Relaxed structures from a DFT study of these cases:
- an O vacancy with added NH near the interface of amorphous HfO2 on amorphous Al2O3
- an O vacancy near the interface of amorphous HfO2 on amorphous Al2O3

They can include metastable forms and reference structures, such as a clean host or a free molecule. Learned potentials proposed many of the starting structures, and made any amorphous part.

A periodic cell (Al52HHf40NO157, charge +4), relaxed in r2SCAN:
251
Lattice="11 0 0 0 11 0 0 0 23.3476" pbc="T T T"
Al 3.341 7.146 0.027
O 0.78 4.481 0.142
Hf 0.099 6.518 0.234
Hf 1.227 9.446 0.326
Hf 4.713 2.256 0.436
O 9.696 3.084 0.518
O 3.793 5.437 0.549
O 2.468 0.115 0.596
O 7.134 7.236 0.651
Hf 8.198 1.84 0.808
Hf 4.534 9.987 1.015
Hf 8.117 8.912 1.077
O 1.823 7.578 1.192
O 10.116 8.209 1.155
O 4.439 7.816 1.357
O 7.542 4.957 1.547
O 8.612 10.972 1.482
O 0.968 1.865 1.668
Hf 5.449 5.783 1.757
O 6.352 9.788 1.776
O 5.115 3.729 1.936
O 4.458 1.105 2.03
O 10.258 5.636 2.033
Hf 0.081 3.699 2.094
O 0.979 9.777 2.38
Hf 2.322 0.638 2.744
O 7.125 1.783 2.673
O 1.763 4.329 2.829
O 3.549 9.89 2.835
Hf 2.981 7.952 3.051
Hf 10.768 8.207 3.126
O 8.477 9.014 3.154
Hf 8.494 5.261 3.273
Hf 7.41 10.873 3.292
O 4.051 6.291 3.398
O 9.575 3.474 3.531
O 6.667 6.462 3.45
Hf 5.243 2.571 3.622
O 1.315 7.039 3.61
O 3.408 1.791 4.089
O 9.455 6.946 4.177
O 7.111 4.027 4.338
O 1.179 0.802 4.406
Hf 2.546 5.1 4.392
O 8.91 0.525 4.509
O 4.469 4.173 4.521
Hf 7.465 7.976 4.688
O 6.327 9.783 4.68
O 10.818 9.073 4.944
Hf 8.386 2.506 5.002
O 6.397 1.634 5.2
Hf 5.747 5.579 5.338
O 3.114 8.251 5.256
Hf 10.702 0.033 5.444
O 1.774 3.52 5.448
O 7.775 6.142 5.749
O 5.705 7.591 5.747
O 1.248 6.064 5.863
Hf 2.506 1.619 5.993
Hf 4.683 9.345 5.982
O 4.078 0.258 6.095
O 10.245 2.02 6.135
Hf 10.305 7.218 6.135
O 8.566 8.691 6.191
O 10.024 5.152 6.272
O 3.844 5.671 6.465
O 4.155 2.762 6.739
O 1.345 0.013 6.828
O 8.154 3.188 6.895
Hf 0.718 4.242 6.974
Hf 2.554 7.209 7.01
Hf 5.59 1.333 7.109
O 6.209 5.02 7.28
O 0.764 8.19 7.325
O 9.842 10.655 7.431
Hf 8.283 5.123 7.473
O 7.638 0.851 7.616
Hf 7.879 9.864 7.626
O 5.83 10.121 7.611
O 1.644 2.504 7.815
O 9.348 6.997 7.933
O 3.65 8.738 7.857
Hf 9.406 1.785 8.018
Hf 4.496 4.31 8.005
O 1.834 5.447 8.276
O 10.226 3.764 8.371
Hf 0.588 9.96 8.364
O 5.856 2.804 8.652
O 3.984 0.958 8.758
O 10.972 0.866 9.396
O 8.373 9.345 9.445
Hf 4.258 10.031 9.411
O 4.277 5.875 9.495
O 8.346 5.35 9.6
Hf 2.018 1.712 9.659
O 3.464 3.447 9.676
O 2.082 10.437 9.673
Hf 9.4 7.399 9.902
O 0.024 8.64 9.935
O 8.888 2.244 9.964
O 5.746 8.574 10.043
Hf 2.372 5.258 10.189
Hf 5.072 2.058 10.319
Hf 9.767 4.083 10.261
O 5.835 0.142 10.396
O 1.027 3.714 10.476
O 2.302 7.244 10.501
O 10.511 6 10.94
Hf 4.452 7.323 10.906
Hf 7.182 9.742 11.102
O 3.425 1.353 11.213
O 3.612 9.195 11.229
Hf 10.095 0.981 11.332
Hf 1.492 9.009 11.413
O 8.301 7.867 11.505
O 1.081 1.506 11.744
N 6.423 2.95 11.841
O 8.204 0.352 11.875
H 7.186 3.623 11.936
O 5.209 3.65 11.882
O 10.086 3.043 12.044
O 10.887 10.178 12.075
Al 0.876 3.289 12.238
O 3.454 5.752 12.233
O 5.941 6.563 12.16
Al 10.677 6.219 12.693
Al 2.633 1.212 12.789
O 6.496 2.08 12.918
Al 5.116 5.201 12.914
Al 7.397 7.291 12.938
O 0.943 7.513 12.876
O 6.796 9.104 12.993
O 0.83 4.923 13.061
O 2.064 10.392 13.222
O 8.955 5.992 13.325
O 2.247 2.953 13.373
Al 8.126 1.276 13.477
Al 2.412 6.63 13.538
O 9.875 0.867 13.644
O 4.162 0.649 13.672
O 6.584 4.547 13.932
O 3.486 8.064 13.939
Al 0.293 10.684 13.859
Al 5.519 1.473 14.337
O 8.634 2.832 14.318
Al 8.315 4.553 14.252
Al 3.54 9.958 14.26
O 6.957 0.433 14.579
O 4.56 5.669 14.562
Al 1.605 4.093 14.72
O 6.79 7.298 14.742
Al 6.795 9.641 14.682
O 0.905 1.195 14.889
Al 10.278 2.156 14.948
Al 4.852 7.473 15.016
O 2.067 5.827 15.1
O 5.116 9.403 15.236
O 10.768 9.662 15.2
O 10.859 3.872 15.291
Al 5.544 4.475 15.396
O 5.258 2.71 15.577
O 8.188 9.19 15.675
O 3.084 10.765 15.797
O 8.421 5.218 15.899
O 2.42 3.162 16.018
Al 8.192 7.356 15.98
Al 2.21 1.307 16.076
O 9.991 7.082 16.124
O 9.656 1.224 16.316
Al 9.318 10.411 16.405
Al 10.296 5.215 16.468
Al 0.081 8.46 16.482
O 4.282 7.229 16.673
Al 2.372 6.266 16.848
O 5.93 4.889 17.049
O 1.647 7.923 17.142
Al 4.309 10.257 17.063
Al 5.576 2.286 17.35
O 0.778 5.517 17.359
O 5.392 0.6 17.466
O 7.296 2.84 17.463
Al 7.711 4.678 17.485
O 7.368 7.123 17.537
Al 8.589 1.661 17.63
O 10.371 9.666 17.637
O 8.061 10.99 17.662
O 2.578 1.512 17.768
Al 2.588 3.349 17.814
Al 5.601 7.537 17.833
O 3.24 5.12 17.934
O 9.616 4.397 17.961
O 5.517 9.25 17.974
O 2.952 10.046 18.236
O 4.452 3.109 18.501
Al 4.926 4.929 18.571
Al 2.114 8.629 18.712
Al 6.804 10.282 18.66
O 1.191 3.505 18.934
Al 0.227 5.024 19.04
O 9.212 2.063 19.196
O 7.683 5.138 19.203
O 5.333 6.554 19.232
Al 10.705 10.353 19.247
Al 2.696 0.482 19.295
Al 8.023 7.005 19.341
O 0.863 0.623 19.529
O 9.74 6.937 19.53
O 7.596 8.873 19.504
Al 8.876 3.84 19.672
O 0.704 8.986 19.707
O 1.149 6.257 19.967
O 3.093 7.901 19.954
O 6.719 0.438 20.107
Al 0.991 2.282 20.203
O 2.744 1.968 20.332
O 5.383 4.415 20.335
O 9.469 10.758 20.407
Al 3.981 3.174 20.453
Al 0.033 7.555 20.479
Al 8.297 1.259 20.559
O 10.345 4.239 20.563
O 3.809 10.633 20.553
Al 2.718 6.299 20.797
O 7.886 3.034 20.924
Al 5.753 6.095 21.033
O 3.002 4.519 21.143
O 7.295 7.001 21.081
Al 7.267 8.755 21.225
Al 4.006 8.881 21.156
Al 5.312 0.291 21.282
O 5.089 2.224 21.469
O 5.681 9.38 21.578
Al 6.411 3.482 21.677
O 4.346 6.963 21.75
O 0.483 2.378 21.919
Al 9.596 10.62 22.149
O 0.137 8.088 22.194
O 8.523 0.996 22.337
Al 10.421 3.849 22.348
O 1.968 6.327 22.448
O 8.441 9.297 22.448
O 6.396 5.096 22.468
O 9.494 5.545 22.716
O 3.141 8.958 22.795
Al 2.537 4.538 22.921
O 0.142 10.941 22.898
O 5.192 0.368 23.065
O 2.839 2.766 23.249
Al 1.366 1.502 23.276
O 6.646 2.707 23.325
Al 7.825 5.753 23.285

A periodic cell (Al52HHf40NO157, charge +4), relaxed in r2SCAN:
251
Lattice="11 0 0 0 11 0 0 0 23.3476" pbc="T T T"
O 0.787 4.481 0.143
Al 3.343 7.152 0.051
Hf 0.098 6.52 0.243
Hf 1.24 9.456 0.332
Hf 4.726 2.235 0.44
O 9.702 3.076 0.513
O 2.475 0.12 0.591
O 3.792 5.444 0.565
O 7.143 7.26 0.591
Hf 8.207 1.831 0.812
Hf 4.54 9.987 1.045
Hf 8.125 8.917 1.098
O 1.823 7.592 1.195
O 10.12 8.21 1.155
O 4.445 7.821 1.377
O 7.532 4.983 1.544
O 8.623 10.97 1.476
O 0.978 1.877 1.662
Hf 5.444 5.772 1.778
O 6.359 9.79 1.795
O 5.115 3.717 1.926
O 4.469 1.087 2.028
O 10.248 5.628 2.02
Hf 0.08 3.707 2.106
O 0.963 9.814 2.364
O 7.123 1.78 2.655
Hf 2.322 0.653 2.751
O 1.751 4.348 2.85
O 3.533 9.895 2.847
Hf 2.985 7.954 3.09
Hf 10.764 8.25 3.131
O 8.489 9.032 3.163
Hf 8.492 5.276 3.283
Hf 7.413 10.884 3.316
O 4.051 6.29 3.412
O 6.664 6.483 3.437
O 9.571 3.485 3.531
Hf 5.254 2.575 3.633
O 1.3 7.074 3.617
O 3.415 1.802 4.086
O 9.467 6.962 4.165
O 7.1 4.025 4.318
O 1.185 0.826 4.404
Hf 2.551 5.096 4.424
O 8.921 0.545 4.51
O 4.475 4.176 4.519
Hf 7.473 7.981 4.696
O 6.337 9.791 4.694
O 10.825 9.104 4.946
Hf 8.385 2.521 5.012
O 6.407 1.632 5.194
Hf 5.745 5.59 5.343
O 3.128 8.249 5.267
Hf 10.714 0.061 5.453
O 1.774 3.527 5.467
O 7.78 6.125 5.704
O 5.72 7.601 5.761
O 1.264 6.076 5.874
Hf 2.518 1.635 6.008
Hf 4.682 9.354 6.005
O 4.086 0.269 6.093
O 10.262 2.051 6.14
Hf 10.354 7.227 6.121
O 10.034 5.155 6.241
O 8.578 8.693 6.189
O 3.845 5.668 6.463
O 4.163 2.776 6.736
O 1.358 0.033 6.824
O 8.155 3.204 6.89
Hf 0.702 4.243 6.995
Hf 5.591 1.345 7.137
Hf 2.57 7.204 7.058
O 6.224 5.041 7.275
O 0.792 8.214 7.316
O 9.855 10.672 7.425
Hf 8.304 5.141 7.458
O 7.656 0.873 7.603
Hf 7.888 9.885 7.606
O 5.839 10.149 7.62
O 1.639 2.519 7.83
O 9.389 7.001 7.9
O 3.659 8.76 7.865
Hf 9.424 1.8 8.023
Hf 4.522 4.313 8.019
O 1.796 5.473 8.279
O 10.181 3.815 8.402
Hf 0.604 9.987 8.37
O 5.863 2.813 8.647
O 3.978 0.984 8.764
O 10.988 0.873 9.393
O 4.243 5.923 9.434
O 8.375 9.351 9.419
Hf 4.267 10.077 9.43
O 8.316 5.415 9.568
Hf 2.055 1.743 9.683
O 3.466 3.478 9.682
O 2.091 10.453 9.692
Hf 9.404 7.407 9.875
O 0.027 8.655 9.916
O 8.907 2.218 9.96
O 5.75 8.601 10.026
Hf 2.355 5.267 10.185
Hf 9.644 4.092 10.301
O 5.839 0.163 10.407
Hf 5.141 2.134 10.393
O 1.02 3.723 10.469
O 2.291 7.265 10.493
O 10.491 5.999 10.927
Hf 4.449 7.347 10.868
Hf 7.191 9.767 11.076
O 3.619 9.206 11.24
Hf 10.095 1.002 11.33
O 3.471 1.401 11.262
Hf 1.492 9.027 11.396
O 8.325 7.888 11.485
N 6.655 3.168 11.581
O 5.378 3.838 11.642
O 1.091 1.52 11.746
O 8.179 0.386 11.851
O 10.088 3.064 12.072
O 5.934 6.638 12.149
O 10.857 10.186 12.058
Al 0.874 3.312 12.222
O 3.46 5.76 12.199
Al 10.685 6.245 12.669
Al 2.649 1.246 12.815
O 6.541 2.295 12.838
Al 5.145 5.222 12.822
Al 7.411 7.32 12.905
O 0.944 7.532 12.874
O 0.853 4.962 13.048
O 6.817 9.117 12.968
O 2.037 10.397 13.171
O 8.971 6.027 13.319
Al 8.06 1.32 13.432
O 2.237 2.978 13.372
H 6.531 3.096 13.463
Al 2.403 6.604 13.518
O 9.825 0.872 13.636
O 4.095 0.664 13.823
Al 0.262 10.691 13.823
O 6.595 4.545 13.899
O 3.457 8.06 13.951
Al 8.347 4.57 14.2
Al 3.448 9.92 14.229
O 8.604 2.843 14.35
O 6.944 0.434 14.538
O 4.587 5.727 14.502
Al 6.818 9.633 14.645
Al 1.607 4.069 14.718
O 6.8 7.324 14.727
O 0.88 1.19 14.853
Al 5.354 1.157 14.924
Al 10.248 2.155 14.92
Al 4.861 7.5 14.99
O 2.086 5.799 15.105
O 5.112 9.445 15.204
O 10.758 9.671 15.187
O 10.846 3.877 15.262
Al 5.555 4.568 15.364
O 5.283 2.847 15.502
O 8.195 9.196 15.661
O 2.896 10.578 15.8
O 8.403 5.232 15.872
O 2.386 3.102 16.02
Al 8.201 7.359 15.966
Al 2.162 1.222 16.071
O 9.999 7.081 16.118
O 9.659 1.223 16.314
Al 10.275 5.199 16.447
Al 9.331 10.416 16.363
Al 0.086 8.467 16.465
O 5.18 0.731 16.713
O 4.374 7.346 16.683
Al 2.299 6.229 16.848
O 5.946 4.903 17.04
Al 4.282 10.166 16.951
O 1.649 7.907 17.14
Al 5.536 2.375 17.252
O 0.739 5.5 17.366
O 7.266 2.801 17.456
Al 7.719 4.63 17.453
Al 8.587 1.653 17.618
O 7.403 7.181 17.55
O 10.363 9.675 17.624
O 8.031 10.988 17.639
O 2.57 1.457 17.76
Al 2.578 3.307 17.799
O 9.585 4.332 17.912
O 3.247 5.116 17.887
Al 5.661 7.641 17.857
O 5.617 9.406 17.98
O 3.031 10.013 18.252
O 4.447 3.089 18.465
Al 4.928 4.97 18.543
Al 2.141 8.611 18.706
Al 7.013 10.162 18.777
O 1.19 3.502 18.926
Al 0.213 5.035 19.057
O 9.215 2.039 19.184
O 7.688 5.109 19.168
O 5.363 6.597 19.221
Al 10.717 10.341 19.24
Al 2.703 0.457 19.304
Al 8.073 6.927 19.343
O 0.877 0.601 19.547
O 9.803 6.814 19.506
Al 8.88 3.813 19.65
O 7.728 8.785 19.58
O 0.704 8.958 19.674
O 1.19 6.237 19.965
O 3.102 7.896 19.967
O 6.733 0.426 20.064
Al 1.002 2.279 20.2
O 2.758 1.969 20.303
O 5.375 4.421 20.292
Al 3.987 3.176 20.448
O 9.467 10.746 20.39
Al 0.06 7.525 20.472
Al 8.307 1.26 20.558
O 10.341 4.214 20.551
O 3.811 10.631 20.571
Al 2.738 6.296 20.822
O 7.878 3.023 20.897
Al 5.753 6.077 21.029
O 7.333 6.922 21.089
O 3.019 4.514 21.158
Al 4.021 8.873 21.167
Al 5.33 0.272 21.272
Al 7.302 8.664 21.294
O 5.106 2.21 21.439
O 5.72 9.355 21.506
Al 6.416 3.464 21.673
O 4.363 6.958 21.757
O 0.501 2.381 21.914
Al 9.605 10.613 22.141
O 0.13 8.072 22.176
O 8.53 0.989 22.323
Al 10.43 3.849 22.353
O 6.383 5.069 22.459
O 1.978 6.331 22.458
O 8.463 9.289 22.461
O 9.498 5.534 22.708
O 3.166 8.958 22.803
Al 2.547 4.537 22.938
O 0.153 10.937 22.878
O 5.207 0.339 23.052
O 2.859 2.763 23.246
Al 1.378 1.507 23.277
O 6.653 2.685 23.311
Al 7.819 5.751 23.268

A periodic cell (Al52HHf40NO157, charge +3, net moment 1 μB), relaxed in r2SCAN:
251
Lattice="11 0 0 0 11 0 0 0 23.3476" pbc="T T T"
Al 3.317 7.152 0.051
O 0.762 4.49 0.157
Hf 0.069 6.529 0.266
Hf 1.212 9.473 0.309
Hf 4.702 2.248 0.438
O 9.675 3.079 0.517
O 2.456 0.136 0.564
O 3.771 5.442 0.556
O 7.094 7.226 0.636
Hf 8.179 1.831 0.782
Hf 8.059 8.915 1.044
Hf 4.507 9.981 1.037
O 10.04 8.199 1.142
O 1.767 7.606 1.23
O 4.411 7.816 1.381
O 8.596 10.965 1.454
O 7.505 4.963 1.579
O 0.976 1.897 1.665
Hf 5.419 5.788 1.792
O 6.327 9.792 1.801
O 5.088 3.718 1.942
O 4.431 1.087 2.028
O 10.207 5.602 2.018
Hf 0.058 3.713 2.118
O 0.879 9.914 2.316
O 7.096 1.759 2.625
Hf 2.331 0.682 2.741
O 3.463 9.881 2.824
O 1.703 4.369 2.923
Hf 2.93 7.944 3.135
Hf 10.68 8.412 3.101
O 8.481 9.047 3.139
Hf 8.492 5.277 3.313
Hf 7.425 10.883 3.311
O 3.985 6.261 3.39
O 9.559 3.475 3.541
O 6.623 6.475 3.455
Hf 5.298 2.562 3.632
O 1.175 7.244 3.709
O 3.465 1.796 4.12
O 9.48 7.001 4.138
O 7.09 3.977 4.313
O 1.243 0.847 4.421
O 8.961 0.553 4.491
O 4.519 4.158 4.548
Hf 2.629 5.007 4.478
Hf 7.518 7.963 4.691
O 6.343 9.758 4.664
Hf 8.393 2.506 5.029
O 10.788 9.177 4.968
O 6.449 1.592 5.197
O 3.224 8.215 5.277
Hf 5.796 5.56 5.386
Hf 10.761 0.118 5.47
O 1.832 3.49 5.544
O 7.85 6.04 5.587
O 5.813 7.572 5.841
O 1.418 6.047 5.906
Hf 2.614 1.619 6.046
Hf 10.605 7.216 6.005
Hf 4.75 9.33 6.008
O 10.175 5.114 6.143
O 4.163 0.255 6.152
O 10.319 2.062 6.171
O 8.575 8.656 6.2
O 3.957 5.611 6.535
O 1.426 0.059 6.828
O 4.29 2.776 6.818
O 8.22 3.214 6.888
Hf 0.766 4.225 7.076
Hf 5.679 1.318 7.216
Hf 2.713 7.131 7.158
O 6.368 5.024 7.289
Hf 8.459 5.173 7.344
O 0.969 8.242 7.26
O 9.931 10.65 7.435
O 7.746 0.862 7.538
Hf 7.964 9.867 7.589
O 5.92 10.131 7.639
O 9.661 6.981 7.792
O 1.748 2.528 7.884
O 3.744 8.747 7.884
Hf 9.486 1.794 8.037
Hf 4.733 4.258 8.127
O 1.818 5.496 8.333
Hf 0.698 9.977 8.358
O 10.174 3.837 8.478
O 4.081 0.983 8.828
O 6.026 2.728 8.792
O 0.03 0.894 9.379
O 8.314 5.596 9.375
O 4.298 5.996 9.389
O 8.446 9.252 9.38
Hf 4.335 10.057 9.419
Hf 2.2 1.767 9.718
O 2.158 10.472 9.695
O 3.702 3.503 9.779
Hf 9.489 7.371 9.792
O 8.813 2.156 9.94
O 0.128 8.619 9.888
O 5.795 8.562 10.048
Hf 2.491 5.212 10.208
Hf 9.329 4.067 10.322
O 5.946 0.093 10.374
O 1.302 3.623 10.477
Hf 5.376 2.032 10.634
O 2.346 7.222 10.6
O 10.411 5.872 10.9
Hf 4.47 7.362 10.916
Hf 7.289 9.666 11.057
N 7.209 4.439 11.235
O 3.663 9.227 11.229
Hf 10.163 0.972 11.291
O 3.595 1.484 11.332
O 5.902 4.148 11.324
H 7.247 5.46 11.328
O 8.369 7.79 11.448
Hf 1.53 8.998 11.428
O 8.266 0.306 11.75
O 1.162 1.46 11.739
O 10.167 3.053 11.928
O 10.894 10.155 12.035
Al 0.935 3.291 12.174
O 3.535 5.643 12.167
O 5.949 6.69 12.22
O 6.304 1.935 12.584
Al 10.656 6.177 12.627
Al 2.644 1.2 12.824
Al 5.203 5.218 12.848
O 0.896 7.483 12.843
O 0.89 4.942 12.997
Al 7.477 7.334 12.955
O 6.967 9.118 12.986
O 2.045 10.347 13.219
Al 7.99 1.324 13.26
O 8.942 5.97 13.305
O 2.239 2.939 13.392
Al 2.37 6.533 13.472
O 9.836 0.875 13.551
O 4.1 0.615 13.75
Al 0.25 10.67 13.819
O 6.507 4.464 13.898
O 3.438 7.995 13.861
Al 5.54 1.496 14.133
O 8.581 2.82 14.168
Al 8.239 4.526 14.181
Al 3.518 9.91 14.258
O 6.964 0.464 14.52
O 4.538 5.65 14.493
Al 6.792 9.699 14.643
Al 1.579 4.049 14.716
O 6.805 7.236 14.716
O 0.867 1.157 14.857
Al 10.202 2.134 14.851
Al 4.834 7.442 14.938
O 2.046 5.781 15.076
O 5.114 9.34 15.099
O 10.817 3.846 15.226
O 10.706 9.648 15.161
Al 5.464 4.428 15.351
O 5.237 2.652 15.507
O 8.132 9.192 15.684
O 3.028 10.673 15.822
O 8.391 5.146 15.854
O 2.379 3.114 16.016
Al 8.147 7.365 15.961
Al 2.168 1.254 16.057
O 9.935 7.07 16.112
O 9.606 1.234 16.257
Al 10.245 5.183 16.423
Al 9.276 10.421 16.366
Al 0.033 8.453 16.452
O 4.238 7.204 16.603
Al 2.337 6.249 16.81
O 5.87 4.86 17.002
O 1.597 7.907 17.13
Al 4.218 10.268 17.123
Al 5.538 2.257 17.287
O 0.731 5.501 17.319
O 7.252 2.826 17.43
Al 7.656 4.663 17.44
O 5.356 0.572 17.53
O 7.315 7.089 17.503
O 8.023 0.001 17.632
Al 8.56 1.666 17.589
O 10.345 9.685 17.601
O 2.543 1.465 17.757
Al 2.559 3.312 17.8
Al 5.543 7.508 17.776
O 9.583 4.385 17.941
O 3.192 5.099 17.906
O 5.455 9.223 17.917
O 2.881 10.024 18.284
O 4.417 3.087 18.462
Al 4.879 4.905 18.536
Al 6.728 10.305 18.6
Al 2.041 8.595 18.717
O 1.154 3.493 18.909
Al 0.19 5.013 19.004
O 9.181 2.05 19.163
O 7.634 5.123 19.163
O 5.27 6.539 19.189
Al 10.656 10.35 19.225
Al 2.636 0.474 19.319
Al 7.969 7.001 19.299
O 7.541 8.887 19.437
O 0.809 0.623 19.544
O 9.685 6.929 19.519
Al 8.835 3.831 19.64
O 0.63 8.969 19.697
O 1.098 6.245 19.964
O 3.032 7.897 19.968
O 6.675 0.424 20.094
Al 0.936 2.295 20.199
O 2.696 1.978 20.319
O 5.329 4.409 20.314
O 9.418 10.742 20.385
Al 8.254 1.246 20.523
Al 3.938 3.175 20.454
O 10.308 4.212 20.548
Al 10.97 7.538 20.485
O 3.756 10.636 20.574
Al 2.669 6.298 20.809
O 7.83 3.014 20.872
Al 5.717 6.094 21.005
O 7.238 7.021 21.016
O 2.955 4.52 21.148
Al 7.23 8.773 21.162
Al 3.968 8.872 21.158
Al 5.277 0.281 21.281
O 5.047 2.22 21.467
O 5.644 9.377 21.547
Al 6.378 3.478 21.653
O 4.315 6.958 21.743
O 0.469 2.396 21.925
Al 9.563 10.616 22.128
O 0.099 8.082 22.195
O 8.501 1.003 22.305
Al 10.4 3.861 22.354
O 6.403 5.095 22.423
O 8.386 9.302 22.418
O 1.941 6.342 22.468
O 9.469 5.543 22.716
O 3.125 8.953 22.808
Al 2.516 4.548 22.931
O 0.116 10.943 22.863
O 5.187 0.353 23.069
O 2.834 2.779 23.25
Al 1.359 1.523 23.272
O 6.626 2.714 23.305
Al 7.801 5.725 23.315
